## sphalerite-type cadmium selenide, substitutional In on the Cd site (In_Cd), substituted fraction x = 1/16
GGA-PBEsol results
substitution energy E_sub: 0.66 eV

## diamond-cubic germanium (space group Fd3̄m, No. 227), substitutional P impurity (P_Ge), substituted fraction x = 1/32
SevenNet-l3i5 (machine-learned potential) results
substitution energy E_sub: 0.08 eV

## MgPbSSe (space group R3m, No. 160), substitutional As on the S site (As_S), substituted fraction x = 1/7
PET-OMat-S (machine-learned potential) results
substitution energy E_sub: 1.79 eV

## Li2Fe2PAs (space group P4mm), O substituting for P, 1 in 4
GGA-PBE results
substitution energy E_sub: 0.06 eV

## ZrTiSi₂ (space group Pmn2₁, No. 31), substitutional Ga on the Si site (Ga_Si) (next to 2 Si, 3 Ti and 4 Zr), substituted fraction x = 1/16
GGA-PBEsol results
substitution energy E_sub: 0.62 eV

## Mg₂CdPAs (space group P3m1, No. 156), substitutional Al on the Cd site (Al_Cd), substituted fraction x = 1/6
RPBE results
remark: doubtful: it includes the strain energy of another functional's geometry
substitution energy E_sub: -0.14 eV

## MoRe₃S₄Te₄ (space group R3m, No. 160), substitutional Br on the S site (Br_S) (next to 3 Re), substituted fraction x = 1/8
PET-OMat-S (machine-learned potential) results
substitution energy E_sub: 1.69 eV

## TiNiSi2 (space group P4/mmm), V substituting for Ti, 1 in 8
GGA-PBE results
remark: doubtful: it includes the strain energy of another functional's geometry
substitution energy E_sub: 0.68 eV

## Ga₂AlInO₆ (space group R3, No. 146), substitutional Cd on the Ga site (Cd_Ga) (site 2 of 2), substituted fraction x = 1/8
PET-OMat-S (machine-learned potential) results
substitution energy E_sub: 2.81 eV

## C16 Al₂Cu, substitutional Zn on the Al site (Zn_Al), substituted fraction x = 1/16
MACE-MPA-0 (machine-learned potential) results
substitution energy E_sub: 0.17 eV

## WMoPt2 (space group Pmm2), Mn substituting for Mo, 1 in 8
GGA-PBEsol results
substitution energy E_sub: 0.35 eV

## beta-silicon nitride (space group P6₃/m, No. 176), substitutional Sb on the Si site (Sb_Si), substituted fraction x = 1/12
DFT-LDA results
remark: doubtful: it includes the strain energy of another functional's geometry
substitution energy E_sub: 7.47 eV

## TaMoS₂Te₂ (space group P6̄m2, No. 187), substitutional Sb on the Mo site (Sb_Mo), substituted fraction x = 1/4
SevenNet-l3i5 (machine-learned potential) results
remark: doubtful: it includes the strain energy of another functional's geometry
substitution energy E_sub: 2.49 eV

## In₄PAs₂Sb (space group R3m, No. 160), substitutional Te on the Sb site (Te_Sb), substituted fraction x = 1/4
r²SCAN results
remark: doubtful
substitution energy E_sub: -0.09 eV

## HfSTe (space group P6̄m2, No. 187), substitutional Cl on the S site (Cl_S), substituted fraction x = 1/8
PET-OMat-S (machine-learned potential) results
remark: doubtful: it includes the strain energy of another functional's geometry
substitution energy E_sub: -0.80 eV

## Th5Bi3 (space group P63/mcm), Sr substituting for Th (8-fold site), 1 in 20
r²SCAN results
substitution energy E_sub: 0.15 eV

## 211 MAX phase Zr₂AlC, substitutional S on the C site (S_C), substituted fraction x = 1/8
r²SCAN results
substitution energy E_sub: -0.82 eV

## AgTaS₃ (space group Cmcm, No. 63), substitutional Mo on the Ta site (Mo_Ta), substituted fraction x = 1/6
MACE-MPA-0 (machine-learned potential) results
substitution energy E_sub: 1.63 eV

## HfZrS₄ (space group P3̄m1, No. 164), substitutional I on the S site (I_S) (next to 3 Zr), substituted fraction x = 1/16
DFT-LDA results
remark: doubtful: it includes the strain energy of another functional's geometry
substitution energy E_sub: 0.38 eV

## CsO (space group Immm), Cl substituting for O, 1 in 16
PW91 results
remark: doubtful: it includes the strain energy of another functional's geometry
substitution energy E_sub: -0.77 eV

## Pt4SSe7 (space group Pm), In substituting for Pt (site 3 of 3), 1 in 8
GGA-PBEsol results
remark: doubtful: it includes the strain energy of another functional's geometry
substitution energy E_sub: -0.02 eV

## Cd₄Zn₂S₃Se₃ (space group P3m1, No. 156), substitutional I on the S site (I_S) (site 2 of 3), substituted fraction x = 1/9
PBE+D4 results
remark: doubtful: it includes the strain energy of another functional's geometry
substitution energy E_sub: 1.20 eV

## Si₄Ge₃C (space group R3m, No. 160), substitutional Co on the Si site (Co_Si) (site 2 of 2), (111)-oriented, in-plane biaxial strain of +3%, 1 of 16 sites doped
MACE-MPA-0 (machine-learned potential) results
substitution energy E_sub: 0.70 eV

## NbMoN₂ (space group Pmm2, No. 25), substitutional Ta on the Nb site (Ta_Nb), substituted fraction x = 1/8
r²SCAN results
substitution energy E_sub: 0.02 eV

## ZrNb₃C₄ (space group R3̄m, No. 166), substitutional P on the C site (P_C) (next to 6 Nb), substituted fraction x = 1/16
GGA-PBE results
remark: doubtful: it includes the strain energy of another functional's geometry
substitution energy E_sub: 0.88 eV

## PtCuAl2 (space group P4mm), Ni substituting for Pt, 1 in 8
GGA-PBEsol results
substitution energy E_sub: 0.60 eV

## Ti₂Sn₂S₇Se (space group P3m1, No. 156), substitutional Ta on the Sn site (Ta_Sn) (site 2 of 2), substituted fraction x = 1/6
GGA-PBE results
remark: doubtful: it includes the strain energy of another functional's geometry
substitution energy E_sub: -2.23 eV

## alpha-tin monoxide (space group P4/nmm, No. 129), substitutional P on the O site (P_O), substituted fraction x = 1/16
r²SCAN+D3(BJ) results
substitution energy E_sub: 5.16 eV

## Zr2CN (space group Pmmm), B substituting for N, under +3% of biaxial strain in the (100) plane ({110} on the underlying cubic axes), 1 in 8
DFT-LDA results
remark: doubtful: it includes the strain energy of another functional's geometry
substitution energy E_sub: 3.21 eV

## Ba₂AgO₆I (space group Fm3̄m, No. 225), substitutional Cl on the I site (Cl_I), substituted fraction x = 1/4
GGA-PBEsol results
substitution energy E_sub: 5.45 eV

## cubic silver(I) oxide (space group Pn3̄m, No. 224), substitutional H on the O site (H_O), substituted fraction x = 1/8
SevenNet-l3i5 (machine-learned potential) results
substitution energy E_sub: 1.19 eV

## InGaO₃ (space group R3̄, No. 148), substitutional Cd on the Ga site (Cd_Ga), substituted fraction x = 1/8
vdW-DF-C09 results
remark: doubtful: it includes the strain energy of another functional's geometry
substitution energy E_sub: 3.79 eV